We ran r2SCAN-D4//ωB97X-D3(BJ) on the gas-phase ion-pair formation e⁻ + SeCl(NHtBu) → Se(NHtBu)⁺ + Cl⁻ + e⁻ (remark: not checked against measurements) and found that its thermochemical threshold E_th(0 K) is 6.76 eV.